DFT results

C3H5KO4 (space group P2_1/c, #14)
functional: r2SCAN+rVV10
bulk modulus: 24 GPa

C16H30N4O2S2 (space group P-1, #2)
functional: r2SCAN+rVV10
mean electron effective mass: 3.90 electron masses

Rh2HfGa (space group P4/mmm, #123)
functional: DFT (r2SCAN)
interband ε2 (3 eV): 14
interband ε2 (5 eV): 16

C14H15F6IrO (space group P-1)
functional: r2SCAN+rVV10
electrons per atom (filled shells, O 2p): 4.4
band centre from the valence band top (filled shells, O 2p): -6.10 eV
electrons per atom (filled shells, F 2p): 5.1
band centre from the valence band top (filled shells, F 2p): -6.91 eV